Simulation summary

According to DSH, MgIn2S4 (magnesium indium sulfide) (I-42m) (cell parameters taken from MgIn2Se4) has a computed electronic band gap of 3.2 eV.

According to DFT (PBEsol), Al5Ta3 (Cmmm) has a computed electronic band gap of 0.0 eV.

At the SCAN level, C3Sc4 (I-43d) shows a computed electronic band gap of 0.6 eV.

According to HISS, GeSbZr (P4/nmm) (+2% uniaxial deformation along [001], cell otherwise fixed) has a computed electronic band gap of 0.0 eV.